DFT results

formula & symmetry & case & method & remark & result \\
\hline
β-Si3N4(0001) with 6.0 NH2 and 6.0 NH per nm² & - & band of the bend of NH bonded to two Si (mixed with the antisymmetric Si-N stretch of NH bonded to two Si; the higher in wavenumber of 2 such; one mode per cell) at the reacting site before the step N-H* + N-HfCl3* → (N)2HfCl2* + HCl (earlier: HfCl4 binds at N-H and loses Cl as HCl), 1.5 nm² cell & PBEsol & not checked against measurements; rough, from few k-points & I$_{IR}$ per cell (in-plane, x + y) 230 km/mol \\
TaN (tantalum nitride) & No. 189 & chromium impurity atoms dissolved, rich limits set by the pure elements or spontaneous vacancies, ignoring other compounds & optB86b-vdW on r²SCAN geometries & the same calculation in r2SCAN missed its lab check; may not be converged with the cell's size; this route is in doubt & activation energy for Ta-vacancy-mediated diffusion at equilibrium under Ta-rich conditions, referenced to the most stable site 7.10 eV; N-rich equilibrium activation enthalpy of diffusion via V_Ta, with its most stable site as the zero of energy 4.42 eV \\
LaAlO$_{3}$ glass & - & reaction Al-O + H2S → Al-SH + H-O of one molecule with one Al-O bond, at one 1.73 Å bond picked for a low transition state, with the attacked Al bonded to 4 O, and the leaving O to 2 Al and 1 La at angles of 114° and 138° to the bond, with the molecule beside it, before it reacts & r²SCAN+rVV10 & a learned potential made the glass; other bonds change too & Bader charge on the attacked Al atom 2.49 e; Bader charge on the leaving O atom -1.63 e; AIM charge on the sulfur atom from the reactant molecule -0.05 e; Bader charge q(H) of the transferred atom 0.04 e \\
Co(acac)3 adsorbed on Co/Si-terminated CoSi(100) precovered with 5.1 Cl per nm² & - & 1.56 nm² cell, acac: acetylacetonate & r²SCAN+rVV10//rev-vdW-DF2 & the same calculation in rev-vdW-DF2 missed its lab check on clean surfaces; the slab's lower magnetic state isn't used & E$_{ad}$ (negative = bound) -0.73 eV \\
bare C54-TiSi2(001) & - & N atom (bonded to 2 C and Hf, and to Ti of the surface; one of 2 alike) of intact adsorbed Hf(NEtMe)4, coverage 0.64 per nm² & r²SCAN+rVV10 & the thin slab distorts; the surface is metastable, as it has a lower form & shortest N-C bond distance 1.48 Å; distance from N to its farthest bonded C neighbor 1.49 Å; N-Hf bond distance 2.35 Å; adsorbate–substrate bond distance d(N–Ti) 2.13 Å; vertical offset Δz from the highest non-H atom of the pre-adsorption surface 2.3 Å \\
HfSiO4 & I41/amd & N on O's site next to N on O's site, charge +1, spin 1/2, about C1 symmetry & HSE06 & a lower, rearranged state exists & spin population summed over all Hf atoms 0.04 electrons; spin population summed over all N atoms 0.84 electrons; spin population summed over all O atoms 0.09 electrons; spin population summed over all Si atoms 0.04 electrons \\
zinc-blende gallium arsenide & - & missing Ga atom complexed with a Sn dopant on a Ga site, charge -1, spin 1/2, about C1 symmetry & DD-PBE0 on HSE06 geometries & probably depends on the cell's size; sensitive to the k-mesh & spin population summed over all As atoms 0.85 electrons; spin population summed over all Ga atoms 0.15 electrons; spin population summed over all Sn atoms 0.00 electrons \\
bare W(110) surface & - & O atom (bonded to C, and to 2 W of the surface) of intact adsorbed RuCpEt(CO)2, coverage 0.88 per nm² & r²SCAN on r²SCAN+rVV10 geometries & - & initial-state Bader charge of O (no core hole) -1.16 e; final-state Bader charge of O, including the core-hole charge -0.77 e; extra electrons in the adsorbate's Bader volumes with the core hole relative to the ground state (overestimate of charge transfer) 0.80 \\
amorphous gallium-zinc oxide (5:1 Ga:Zn) & - & O atom (bonded to 2 Ga and 2 Zn; 2.51 Å from the defect) at interstitial H (charge +1; as a hydroxyl; nearest metals Ga at 2.3 Å, Ga at 2.4 Å, Ga at 2.6 Å, Zn at 2.6 Å and Ga at 3.1 Å) & r2SCAN & not checked against measurements; a learned potential made the glass; without the cell's charged background, about 0.2 eV higher per unit of positive charge; with the core hole its sign may differ & initial-state O 1s core-level shift (CLS) from the mean O binding energy in the defect-free film 0.54 eV; ΔE$_{B}$(O 1s, initial state) with respect to the same site in the defect-free cell 0.14 eV \\
w-aluminum nitride & - & H interstitial defect, charge +1 & PBEsol (partly with r²SCAN force constants) + T-matrix & not checked against measurements; the defect's scattering is probably a little low; a charged defect's resonance can depend on the cell's size; rough, as an atom is too loosely held to be harmonic & lowest resonant phonon-scattering frequency, sharp or broad, from the scattering phase shifts 1.7 THz \\
Al$_{2}$O$_{3}$ on InGa$_{3}$Zn$_{2}$O$_{8}$ (both amorphous) & - & Al atom (bonded to 5 O at 1.80 to 1.99 Å; 3.2 Å from the defect's centre; 0.1 Å into the amorphous InGa3Zn2O8 from the interface) at an O vacancy with added S (charge +2; 1.4 Å into the amorphous InGa3Zn2O8 from the interface) in a stack & PBEsol ΔSCF on HSE06 geometries & atoms' shifts narrowly missed their lab check; one small model of the interface; includes a wider rearrangement of the stack; an unsure alignment; atoms move off their sites; the frozen core made Al's shifts 12% off in test molecules; includes this model's interface dipole & E$_{B}$ − ⟨E$_{B}$⟩ for Al 2p (average taken inside the amorphous Al$_{2}$O$_{3}$ without the defect) 0.53 eV; initial-state part of ΔE$_{B}$(Al 2p) w.r.t. the mean E$_{B}$ of interior sites in amorphous Al$_{2}$O$_{3}$ with the defect absent 0.83 eV; total minus initial-state Al 2p BE shift, both measured from the mean line inside the amorphous Al$_{2}$O$_{3}$ with the defect absent -0.30 eV \\
ZnInGaO$_{4}$ (indium gallium zinc oxide) & No. 160 & Er dopant on a Ga site, ordered model, neutral, averaged over directions & r²SCAN + T-matrix and Boltzmann transport & this method missed its lab check; the real, disordered material conducts heat much less well & threshold defect concentration (50% decrease in lattice thermal conductivity κ$_{lat}$, 300 K) 9.7e+20 cm^-3 \\
amorphous indium-zinc oxide (1:5 In:Zn) & - & Zn atom (bonded to 4 O; 3.14 Å from the defect) at an O vacancy holding two H (charge +2; as one H on metal and a hydroxyl; the missing O was bonded to 4 Zn; nearest metals Zn at 1.9 Å, Zn at 2.0 Å, Zn at 2.2 Å, Zn at 2.4 Å and Zn at 2.7 Å) & LAK on r²SCAN geometries & such values missed their lab check; a learned potential made the glass & electric quadrupole interaction constant C_Q(⁶⁷Zn) 22.7 MHz \\
Bi on Ti's site in amorphous Ti42Si8N50 & - & mean over sites & r2SCAN & a learned potential made the glass & Bi Bader charge 0.73 e; atoms-in-molecules (AIM) volume of Bi 21.5 Å^3; m_Bi 0 μB; first-neighbour distance of the Bi atom 2.27 Å \\
4H-silicon carbide & - & missing Si atom complexed with a C antisite on the Si site, on the hexagonal site of Si and the quasi-cubic site of Si, net spin 2 μB at charge -2 and 1 μB at charge -3 & DD-r²SCAN & the spin is unsure; such values missed their lab check & structural relaxation energy of the q = -2 state from the atomic positions of the q = -3 state 0.36 eV; HR factor, q = -2, starting at the q = -3 geometry 4.8; effective phonon frequency ħΩ for charge state -2 in the -2/-3 configuration coordinate diagram 67 meV; structural relaxation energy of the q = -3 state from the atomic positions of the q = -2 state 0.38 eV; HR factor, q = -3, starting at the q = -2 geometry 4.9; effective phonon frequency ħΩ for charge state -3 in the -2/-3 configuration coordinate diagram 72 meV \\
the aqueous cleavage of the Si-N bond of Si(NH2)2(OH)-N(SiH3)2 (a cluster model of silicon nitride) by H2PO4⁻ & - & 3 further explicit waters, etchant at 1 mol/L, associative path & ωB97M-V/SMD//B3LYP-D4 & this method missed its lab check & reactant-complex free energy at 25 °C, referenced to the free reactants 4.4 kJ mol⁻¹; ΔG‡(TS1) vs. separated reactants (Si–O formation, 25 °C) 34.4 kJ mol⁻¹; ΔG(INT1, adduct) at 25 °C relative to separated reactants 29.9 kJ mol⁻¹; TS2 free energy referenced to the free reactants (H-transfer step, T = 25 °C) 34.2 kJ mol⁻¹; G(INT2, adduct) − G(separated reactants) at 25 °C -13.6 kJ mol⁻¹; free energy of the H-transfer transition state TS3 relative to the isolated reactants at 25 °C 13.2 kJ mol⁻¹ \\
Al(acac)(CH3)2 adsorbed on Al/Cu-terminated θ-CuAl2(101) & - & acac: acetylacetonate & RPBE//rev-vdW-DF2 & the same calculation in rev-vdW-DF2 missed its lab check & E$_{ad}$ (negative = bound) 0.66 eV; E$_{f}$ (vs. Al(s), CH$_{4}$(g), H$_{2}$O(g), H$_{2}$(g)) 6.45 eV \\
isolated Ni atom dissolved in a-SiOₓ of composition x = 1.5 & - & charge 0, mean over cells & r2SCAN & not checked against measurements; the glass is a bond-switching model & ΔE‡ for 10 Å migration from the lowest-energy site 1.85 eV \\
reaction 1/3 [CuCl]3(g) + 1/2 CH3CH(CH3)OH(g) → Cu(s) + 1/2 CH3C(CH3)O(g) + HCl(g) & - & - & optB88-vdW//rev-vdW-DF2 & this method missed its lab check, putting depositions too far uphill & E$_{elec}$(products) − E$_{elec}$(reactants) 0.17 eV; ΔG at 200 °C with each gas at 1 bar -0.36 eV; ΔG at 300 °C with each gas at 1 bar -0.45 eV; ΔG at 400 °C with each gas at 1 bar -0.54 eV \\
reaction Ru(PhEt)(chd)* + O* → Ru(PhEt)* + cyclo[CH(O)CH2CH2CHCHCH]* on Ru(0001) precovered with 5.0 O per nm² & - & 1.59 nm² cell, PhEt: ethylbenzene, chd: 1,3-cyclohexadiene & harmonic transition-state theory on r²SCAN+rVV10//rev-vdW-DF2 & the same calculation in rev-vdW-DF2 missed its lab check on clean surfaces' barriers; the barrier may be too high, as the path starts above the reactants' lowest state; the path may rise further; only an estimate, as no saddle converged; may be too fast, as any rise to the separated fragments isn't counted & log₁₀(k$_{1}$/s⁻¹), forward step, per site with θ = 1 for each adsorbed reactant, T = 200 °C -15.6; log₁₀(k$_{1}$/s⁻¹), forward step, per site with θ = 1 for each adsorbed reactant, T = 300 °C -10.2; log₁₀(k$_{1}$/s⁻¹), forward step, per site with θ = 1 for each adsorbed reactant, T = 400 °C -6.3 \\
Mo at the (114)[1$\bar{1}$0] Σ9 STGB of fcc Rh & - & 0.82 solute atoms per nm² & PBEsol & the same calculation in r2SCAN missed its lab check & segregation energy at the most favorable segregation site, referenced to the lowest-energy bulk Rh site (negative means segregation is favorable) -0.21 eV \\
β-PbF$_{2}$ (111) surface & - & ligand transfer F* + SiHCl(CH3)2 → Cl* + SiHF(CH3)2, which hands Cl to a top Pb atom (originally bonded to 7 F), 1.35 nm² cell & rev-vdW-DF2//r²SCAN+rVV10 & not checked against measurements & ΔE$_{ads}$ before reaction (negative if bound) -0.36 eV \\
a Ge vacancy near the interface of HfO2 on Ge(001) & - & 3.2 Å into the Ge from interface 1, the upper (001) face of Ge against HfO2, at a site bonded to 4 Ge & HSE06 & one site in one model; this method missed its lab check & isotropic part of the 73Ge hyperfine tensor at the atom with the largest spin, charge state -1 -168.4 MHz \\
amorphous In-Zn oxide (In:Zn = 5:1) & - & O atom (bonded to 3 In and 1 Zn; 2.71 Å from the defect) at an O vacancy with one H 3.7 Å away (charge -1; as H on metal; the missing O was bonded to 3 In; the metals nearest to the vacant site are In at 1.9 Å, In at 2.0 Å, In at 2.4 Å, In at 2.7 Å and Zn at 4.0 Å) & r2SCAN & not checked against measurements; a learned potential made the glass; the structure isn't a minimum in HSE06; it may ionize in a larger cell; metals trap two of the electrons, and in HSE06 such forms are almost never as stable as charge +1; without the cell's charged background, about 0.2 eV higher per unit of positive charge; with the core hole its sign may differ & initial-state O 1s core-level shift (CLS) from the mean O binding energy in the defect-free film -0.03 eV; ΔE$_{B}$(O 1s, initial state) with respect to the same site in the defect-free cell 0.04 eV \\